When ZrTaGe₂ (zirconium tantalum germanide) (R3̄m, No. 166) is calculated with r²SCAN, the Debye temperature (elastic) is 337.5 K.
When TaMoN₂ (tantalum molybdenum nitride) (P6̄m2, No. 187) is calculated with r²SCAN, the Debye temperature (elastic) is 606.3 K.